| Crystal | Symmetry | System | Functional | Remark | ²⁹Si a_iso [MHz] | ²⁹Si anisotropic hyperfine parameter b (with A∥ = a + 2b) [MHz] |
|---|---|---|---|---|---|---|
| c-silicon | - | Sn substitutional next to a Ga substitutional, charge 0, spin 1/2, about C3v symmetry, nucleus: Si with 4 Si at 2.35 to 2.36 Å, 3.87 Å from the atom with the most spin, mean of 3 alike | r²SCAN on HSE06 geometries | probably depends on the cell's size; the isotropic part lacks core polarization | -8.39 | -3.74 |
| α-quartz silica | P3221 | C substituting for O next to C substituting for O, charge -1, spin 1/2, about C1 symmetry, nucleus: Si with 3 O at 1.63 to 1.66 Å and 1 C at 1.80 Å, 2.83 Å from the atom with the most spin | r²SCAN on HSE06 geometries | the isotropic part lacks core polarization | 25.3 | -2.76 |
| β-silicon nitride | - | Ta at an interstitial site, charge 0, spin 1/2, about S6 symmetry, nucleus: Si with 4 N at 1.73 to 1.74 Å, 5.76 Å from the atom with the most spin, mean of 6 alike | DD-PBE0 on HSE06 geometries | the isotropic part lacks core polarization | 0.57 | -0.09 |
| 4H-SiC | P63mc | F on C's site next to interstitial O, 4H polytype, charge 0, spin 1/2, on the quasi-cubic site of C, about Cs symmetry, nucleus: Si with 4 C at 1.88 to 1.92 Å, 2.85 Å from the atom with the most spin, mean of 2 alike | DD-PBE0 on HSE06 geometries | probably depends on the cell's size; the isotropic part lacks core polarization | -29.3 | -2.49 |